{"compound": "C substituting for Si close to the interface between SiO2 and 4H-SiC(11-20)", "system": "in 4H-SiC, 6.8 Å from interface 1, site coordinated by 4 C", "method": "r2SCAN", "remark": "one site in one model; the same calculation in HSE06 missed its lab check", "effective correlation energy U_eff at charge state 0 [eV]": 4.01}
{"compound": "wurtzite AlN", "space_group": "P63mc, No. 186", "system": "Fe_Al, charge +1, spin 2, about C3v symmetry, nucleus: N with 3 Al at 1.90 to 1.94 Å and 1 Fe at 1.91 Å, 1.91 Å from the atom with the most spin, mean of 3 alike", "method": "r2SCAN on HSE06 geometries", "remark": "in a test radical the isotropic part was over 25% off the all-electron value", "isotropic ¹⁴N hfcc [MHz]": 5.79, "nitrogen-14 anisotropic hyperfine parameter (A∥ − a)/2 [MHz]": 1.32}
{"compound": "non-crystalline Hf2Si2O5N2", "system": "one H2O molecule, lowest-energy interstitial site of one cell, centre 2.45 Å from the nearest pristine host atom, shortest contact with the host H···O 1.98 Å", "method": "rev-vdW-DF2 on r2SCAN+rVV10 geometries", "remark": "not checked against measurements; a learned potential made the glass; for the intact gas, which may also react with the glass", "dissolution energy (referenced to the free gas, negative if favorable) [eV]": -1.12}
{"compound": "transition state for the gas-phase ligand-exchange reaction RhF6 + Zn(C2H5)2 → Rh(C2H5)F5 + Zn(C2H5)F", "system": "quartet path, step 1 of 2", "method": "ωB97X-D3(BJ)", "Zn–F separation for the bond created by the reaction [Å]": 1.82, "zinc-fluorine bond order from Mayer analysis for the bond that the reaction forms": 0.76}
{"compound": "amorphous Ga2O3", "system": "Ga atom (bonded to 6 O; 3.48 Å from the defect) at an O vacancy (charge 0; the missing O was bonded to 3 Ga; nearest metals Ga at 1.5 Å, Ga at 1.6 Å, Ga at 2.1 Å, Ga at 3.2 Å and Ga at 3.4 Å)", "method": "LAK on r2SCAN geometries", "remark": "such values missed their lab check; a learned potential made the glass", "⁷¹Ga quadrupolar coupling constant C_Q [MHz]": -13.6}
{"compound": "non-crystalline In–Ga–Zn oxide with [In]:[Ga]:[Zn] = 3:1:2", "system": "O atom (bonded to 2 In and 1 Ga; 3.39 Å from the defect) at an O vacancy with one H 2.0 Å away (charge -1; as H on metal; the missing O was bonded to 3 In; the metals nearest to the vacant site are In at 1.7 Å, In at 1.7 Å, In at 2.2 Å, Ga at 3.6 Å and Ga at 3.6 Å)", "method": "r2SCAN", "remark": "not checked against measurements; a learned potential made the glass; metals trap two of the electrons, and in HSE06 such forms are almost never as stable as charge +1; without the cell's charged background, about 0.2 eV higher per unit of positive charge; with the core hole its sign may differ", "initial-state O 1s core-level binding energy shift relative to the O average in the defect-free film [eV]": -0.50, "O 1s binding energy shift in the initial-state approximation, relative to the same atom without the defect [eV]": -0.06}
{"compound": "reaction Rh(acac)(cod)* → Rh(acac)* + cod* on Rh(111) precovered with 0.6 acac per nm²", "system": "1.57 nm² cell, acac: acetylacetonate, cod: 1,5-cyclooctadiene", "method": "RPBE//rev-vdW-DF2", "remark": "DFT didn't follow the whole path", "transition-state energy referenced to the vapour-phase reactant [eV]": 2.48}
{"compound": "H2 adsorbed on Si-terminated Mo3Si(110) precovered with 17.7 H per nm²", "system": "lateral cell area: 1.35 nm²", "method": "RPBE//rev-vdW-DF2", "remark": "the same calculation in rev-vdW-DF2 missed its lab check on clean surfaces; an adsorbed state may be short-lived; the search may have missed a lower arrangement of the layer", "E_ads (negative if bound) [eV]": -0.02, "shift in adsorption energy vs. the clean surface (positive if weaker) [eV]": 0.14}
{"compound": "Hf0.5Zr0.5O2, tetragonal, S.G. P42/nmc, cation sites 9.38% Y and 9.38% V", "system": "zero stress, one Hf13Zr13Y3V3O64 special quasirandom structure (SQS)", "method": "r2SCAN+rVV10", "remark": "not checked against measurements", "shortest axis of the pseudocubic unit cell [Å]": 5.077, "middle pseudocubic lattice parameter [Å]": 5.103, "max(apc, bpc, cpc) [Å]": 5.194}
{"compound": "a-SiO_x with x = 1.5 (simulation cell: Si44O66)", "system": "reaction Si-Si + HCl → Si-Cl + H-Si of one molecule with one Si-Si bond, at one representative 2.37 Å bond, attacked Si coordinated to 3 O and 1 Si, leaving Si coordinated to 2 O and 2 Si at 99°, 109° and 117° to that bond", "method": "r2SCAN+rVV10", "remark": "this method missed its lab check on reaction energies; the glass is a bond-switching model", "ΔG of reaction at 25 °C, 1 bar per gas [eV]": -0.03, "ΔG of reaction at 400 °C, 1 bar per gas [eV]": 0.57, "ΔG of reaction at 900 °C, 1 bar per gas [eV]": 1.34}
{"compound": "CF2 on the 2×1 Ge(100) surface, each dimer half SH- and half H-terminated, with the SH ends all on one side of the row", "system": "coverage 0.78 per nm², reacted: CHF2 (with H from the surface, on Ge)", "method": "ωB97M-V//r2SCAN+rVV10", "remark": "not checked against measurements; other products may be lower", "adsorption energy with surface reaction, referenced to the gas-phase molecule (exothermic negative) [eV]": -2.53}
{"compound": "the reaction Al(iPr-amd)(CH3)* → Al(CH3)* + iPr-amd* on Al/Cu-terminated η2-CuAl(001) (axes b < c < a)", "system": "iPr-amd: N,N'-diisopropylacetamidinate", "method": "harmonic transition-state theory on optB88-vdW//rev-vdW-DF2", "remark": "the same calculation in rev-vdW-DF2 missed its lab check on barriers; the barrier may be far too high, as the path may not begin at the reactant's lowest pose", "log10 of the forward rate constant in s⁻¹ at 200 °C": -0.7, "log10 of the forward rate constant in s⁻¹ at 300 °C": 2.0, "log10 of the forward rate constant in s⁻¹ at 400 °C": 3.9, "lg(k_rev/s⁻¹) at 300 °C, site-normalised, unit coverages": 2.5}
{"compound": "gas-phase oxidative addition Ru(cymene) + HF → RuH(cymene)F", "system": "cymene: p-cymene", "method": "PW6B95-D3(BJ)//ωB97X-D3(BJ) (ωB97X-V for some structures)", "remark": "the same calculation in ωB97M-V missed its lab check on transition metals' reaction enthalpies", "ΔrH(298 K) [kJ/mol]": -171.7}
{"compound": "4H-SiC", "system": "nearest-neighbor Sc_Si–Mg_Si pair, 4H polytype, charge +1, spin 2, on the hexagonal site of Si and the quasi-cubic site of Si, about Cs symmetry, nucleus: C with 2 Si at 1.82 Å, 1 Mg at 2.09 Å and 1 Sc at 2.16 Å, 3.3 Å from the atom with the most spin", "method": "DD-PBE0 on HSE06 geometries", "remark": "the ground state is unsure", "¹³C isotropic hyperfine parameter a_iso [MHz]": 6.85, "¹³C anisotropic hyperfine parameter b (A∥ = a + 2b) [MHz]": 11.4, "net spin within the atom's Voronoi cell [electrons]": 0.535}
{"compound": "near-interface oxygen vacancy in a-HfO2/a-SiO2", "system": "5.5 Å deep in a-SiO2, measured from interface 1", "method": "TASK", "remark": "one site in one model; shallow levels aren't counted", "thermodynamically stable charge state with EF at the valence band maximum of amorphous HfO2 [e]": 2, "thermodynamically stable charge state for EF at the a-HfO2 CBM [e]": 0.00}
{"compound": "the gas-phase protolysis Ni(Me-amd)2 + N2H4 → Ni(Me-amd)(NH2NH) + HMe-amd", "system": "HMe-amd: N,N'-dimethylacetamidine, Me-amd: N,N'-dimethylacetamidinate", "method": "ωB97X-D3(BJ)", "ΔS_rxn at 298 K and 1 bar [J/(mol K)]": 23.8, "change in zero-point energy on reaction [kJ/mol]": 3.6}
{"compound": "MFM capacitor at V = 0 (film: Pca21 Hf0.5Zr0.5O2 (001), both electrodes: TiN (111) with Ti termination)", "system": "8 cation planes thick, ordered alloy, rock-salt TiN strained to fit the film, single domain, polarization counted from cubic fluorite, with Ge in place of all the outermost cations at its top interface, polarized away from the top interface, at the interface that the polarization points toward", "method": "r2SCAN+rVV10", "remark": "not checked against measurements; an interface reacted; the film became distorted at an interface; the film reconstructed here", "film–electrode spacing, measured from the outermost cations to the first electrode plane [Å]": 2.66, "buckling of the interfacial electrode plane [Å]": 0.16, "electrode Bader charge (half nearest the interface) [e/nm²]": 5.87, "mean Bader charge q_Bader of the film's outermost O [e]": -1.41, "maximum O–cation rumpling at the film's termination (positive for O outward) [Å]": 1.57}
{"compound": "MoS2", "system": "S PKA, 2H, 3-fold Mo-coordinated PKA, 150 atoms, T = 0 K, r2SCAN+rVV10 lattice constants, PKA direction [0.8 -1 0.2 -0.14] at 60° to a bond, impact parameter 1.4 Å on the S atom 2.8 Å ahead, one run, E_PKA = 13.1 eV", "method": "r2SCAN molecular dynamics", "PKA displacement magnitude Δr(t = 3.82 fs) [Å]": 0.34, "PKA displacement magnitude Δr(t = 5.12 fs) [Å]": 0.45, "PKA displacement magnitude Δr(t = 7.79 fs) [Å]": 0.67, "PKA displacement magnitude Δr(t = 12.08 fs) [Å]": 1.00, "PKA displacement magnitude Δr(t = 18.51 fs) [Å]": 1.44, "PKA displacement magnitude Δr(t = 27.61 fs) [Å]": 1.99}
{"compound": "Al2O3 on GaN(0001)", "system": "Ga vacancy (charge -3; 6.1 Å into the GaN from the interface at the Ga face (0001) of GaN; nearest its centre are N at 2.1 Å, N at 2.1 Å and N at 2.1 Å) in a stack", "method": "PBEsol on HSE06 geometries", "remark": "atoms' shifts narrowly missed their lab check; one small model of the interface; the glass has partly ordered", "initial-state contribution to the defect-induced N 1s binding-energy shift of an atom 3.2 Å from the defect's center [eV]": -1.05}
{"compound": "reaction (Cp)* → CHCHCHCHCH* on Al-terminated Ni2Al3(10-11)", "method": "rev-vdW-DF2", "remark": "not checked against measurements", "ΔE_rxn (species adsorbed separately) [eV]": 0.20}
{"compound": "cubic In2O3", "system": "nearest-neighbor Va_O–Va_In pair, on In bonded to 6 O at 2.19 Å on average, magnetization 1 μB per cell at charge 0 and 0 μB per cell at charge -1", "method": "r2SCAN", "remark": "one charge is never the lowest (negative U); the host also self-traps holes; such barriers missed their lab check, and real ones can be far lower", "Marcus barrier height for hole trapping at the defect with charge -1 [eV]": 0.00}
{"compound": "non-crystalline In-Ga oxide of metal composition In:Ga = 2:1", "system": "In atom (bonded to 5 O; to 6 O without the defect; 1.80 Å from the defect) at an O vacancy (charge +2; the missing O was bonded to 4 In; nearest metals In at 1.8 Å, In at 2.3 Å, In at 2.5 Å, In at 2.8 Å and Ga at 3.5 Å)", "method": "r2SCAN", "remark": "not checked against measurements; a learned potential made the glass; includes a lasting rearrangement of the glass; without the cell's charged background, about 0.2 eV higher per unit of positive charge; with the core hole its sign may differ", "initial-state In 1s core-level binding energy shift relative to the In average in the defect-free film [eV]": 0.77, "In 1s binding energy shift in the initial-state approximation, relative to the same atom without the defect [eV]": 0.27}
{"compound": "BeTe", "space_group": "F-43m", "system": "in tension along [111], other stresses relaxed", "method": "r2SCAN", "elastic modulus E in the small-strain limit [GPa]": 121}
{"compound": "clean germanium (001) surface with a 2×1 reconstruction", "system": "reaction Ge2H6(g) → Ge2H5* + H* (dissociative adsorption; Ge2H5 goes to the Sn atom and H to the Ge atom) at neighbouring atoms of two dimers in one row (bare Ge and bare Sn), lateral cell area of 2.56 nm²", "method": "HSE06-D3(BJ)//r2SCAN+rVV10", "remark": "r2SCAN+rVV10 missed its lab check on barriers", "energy barrier measured from the adsorbed state [eV]": 0.75, "transition-state energy relative to the separated reactants [eV]": -0.02, "ΔE‡_rev [eV]": 1.55, "overall barrier height, largest energy difference between any state and a later, higher one [eV]": 0.75}